First-principles data

Q: What does PBEsol give for caesium hexafluoroosmate(V) [R-3] ([1-100] axis strained uniaxially by +3%)?
A: The largest single-site spin moment (m_max) is 1.588 μ_B.